First-principles data

- gaseous CoCp(py), name: (cyclopentadienyl)(pyridine)cobalt: ωB97M-V without VV10//ωB97X-D3(BJ) (remark: not checked against measurements) average static electronic dipole polarizability 23.0 Å^3